First-principles data

Crystal	System	Functional	d_TS(H–H) of the breaking bond [Å]	Rigid-slab imaginary frequency at the first-order saddle point, given as a positive number [cm^-1]	net Bader charge of the adsorbate at the transition state [e]	Zero-point energy contribution to the forward activation barrier [eV]
the reaction H2* → 2 H* on Al/Co-terminated CoAl(110) precovered with 14.3 Al per nm²	0.91 nm² cell	rev-vdW-DF2	1.06	1112	-0.75	-0.03